Calculated properties

Calculations on Nb3IrB4 (Pmmm) with r2SCAN yield a net magnetization of 0.00 μB/atom.
Calculations on Er3Sb5O12 (I-43m) with r2SCAN yield an E_f of -2.44 eV atom⁻¹.